formula & system & method & remark & Bader charge of the reacting Si atom at the transition state [e] & Bader charge of the reacting F atom at the transition state [e] \\
\hline
β-Si$_3$N$_4$(0001) with 6.0 × 10¹⁴ Si-H and 6.0 × 10¹⁴ NH cm⁻² & etch step (*N)2(*NH)SiH + HF(g) + NH3(g) → (*N)2SiHF···*NH2 + NH3(g) (HF adding across the Si-N back bond (to *NH), with NH3 as the proton's relay), 1.50 nm² cell & r²SCAN+rVV10 & charges from the smooth valence density & 3.04 & -0.88 \\